DFT results

## gas-phase dissociative electron attachment e⁻ + TeCl(OtBu) → Te(OtBu)⁻ + Cl
ωB97M-V//ωB97X-D3(BJ) results
remark: not checked against measurements
reaction threshold energy from thermochemistry at 0 K: 0.90 eV

## hexagonal La2O3, Al–vacancy defect pair (Al_{La}–V_{O}), charge +2, on the O site with 6 La at 2.73 Å and the O site with 4 La at 2.37 to 2.45 Å, atom: Al with 4 O at 1.80 to 1.82 Å, part of the defect
r2SCAN results
ground-state partial charge on aluminum from Bader analysis: 2.46 e

## adsorbate-free TiN(100), ordered monolayer of the sulfonic acid C8H18O3S (R-SO3H → RSO3* + ½ H2, R = octyl)
r2SCAN+rVV10 on rev-vdW-DF2 geometries results
remark: not checked against measurements; a small difference, which magnifies errors
reaction energy per additional molecule as coverage goes from 3.20 to 3.74 nm⁻² (negative if favourable): -3.2 eV
reaction energy per additional molecule as coverage goes from 3.74 to 4.48 nm⁻² (negative if favourable): -3.7 eV

## single Sb atom adsorbed at the B step edge (triangular microfacet) of Ru(0001)
transition-state theory on RPBE with PBEsol's prefactor results
remark: the same calculation in r2SCAN+rVV10 missed its lab check on barriers
step-down hop rate per path at 25 °C: 81 s⁻¹
step-down hop rate per path at 100 °C: 9500 s⁻¹
step-down hop rate per path at 250 °C: 2.2e+06 s⁻¹
step-down hop rate per path at 400 °C: 4.4e+07 s⁻¹

## 4H-SiC, Ga–F defect pair (Ga_{Si}–F_{i}), 4H polytype, charge -1, spin 1/2, on the hexagonal site of Si, about C1 symmetry, nucleus: Si with 1 F at 1.79 Å and 4 C at 1.89 to 1.94 Å, 1.89 Å from the atom with the most spin
HSE06 results
remark: this charge is never the stable one; the isotropic part lacks core polarization
isotropic HFCC of ²⁹Si: 22.8 MHz
anisotropic ²⁹Si hyperfine constant b (A∥ = a + 2b): 0.80 MHz

## beta-Ga2O3 (space group C2/m), N on O's site next to S on O's site, charge +1, on the O site with 3 Ga at 1.84 to 1.94 Å, atom: S with 1 N at 1.73 Å and 3 Ga at 2.26 to 2.31 Å, part of the defect
r2SCAN ΔSCF results
remark: such values missed their lab check, which had only other elements
S 2p binding energy minus that of sulfur substituting for oxygen in charge state 0: 2.87 eV
initial-state S 2p binding-energy shift with respect to the S_O defect with charge 0: 2.83 eV
final-state screening term in ΔE_B(S 2p) relative to S_O(q = 0): 0.04 eV

## aqueous conversion of [Pt(SO4)(OH)2(H2O)3] (octahedral, singlet, ligand bound by 1 sulfuryl O) to [Pt(HSO4)(OH)3(H2O)2] (octahedral, singlet, ligand bound by 1 sulfuryl O, protonated at sulfuryl O), balanced by liquid water; ligand, in any protonation state: sulfate
r2SCAN-D4/SMD//B3LYP-D4 with no outer waters results
remark: not checked against measurements
ΔG°(25 °C): 4.4 kJ mol⁻¹

## the gas-phase dissociative electron attachment e⁻ + V(NtBu)F3 → V(NtBu)F2⁻ + F
PBE0-D3(BJ)//ωB97X-D3(BJ) results
remark: not checked against measurements
reaction threshold energy from thermochemistry at 0 K: 3.19 eV

## 3-atom silver cluster supported on monolayer SnS2 in the 1T phase, most stable flat-lying geometry
r2SCAN+rVV10 results
shortest Ag-Ag internuclear distance in the cluster: 2.65 angstrom
minimum distance to surface S atoms: 2.49 angstrom
cluster net charge from Bader analysis: 0.63 e
Σm_Hirshfeld over the cluster atoms (spin only): 0.0 μ_B
cluster/support interaction energy with the isolated cluster kept at its adsorbed geometry (positive for attraction): 2.64 eV

## a free-standing (100) film of 6 cation layers cut from polar orthorhombic (Pca21) Hf0.5Zr0.5O2, polar axis c, Hf and Zr in alternate planes, 1×2 cell, bare, doped with 2 Dy for Hf and 1 O vacancy per 51 Å² cell, dopants in the middle layers
r2SCAN+rVV10 results
remark: not checked against measurements; the doped film is only metastable; includes a rearrangement of a face
doping energy per Dy atom, bixbyite Dy2O3 source and m-HfO2 sink: 0.595 eV per Dy

## monoclinic ZrO2 (space group P2_1/c), La–La defect pair (La_{Zr}–La_{Zr}), charge -1, spin 1/2, about C1 symmetry, nucleus: Zr with 7 O at 2.05 to 2.27 Å, 2.18 Å from the atom with the most spin
r2SCAN on HSE06 geometries results
remark: this charge is never the stable one; the isotropic part is numerically unsure by about 3 MHz; the isotropic part lacks core polarization; in a test radical the isotropic part was over 25% off the all-electron value
isotropic component of the ⁹¹Zr hyperfine tensor: 9.96 MHz

## Ti5Si3 (space group P6_3/mcm), solute Y atoms, Δμ_i ≤ 0 and vacancy E_f ≥ 0 as the only bounds on the rich limits, no limits from other compounds
optB86b-vdW on r2SCAN geometries results
remark: the same calculation in r2SCAN missed its lab check; this route is in doubt
equilibrium E_a for Ti-vacancy-assisted diffusion from the ground-state site, Ti-rich: 5.52 eV
Q (V_Ti mechanism, equilibrium, Si-rich, from the most stable site): 4.28 eV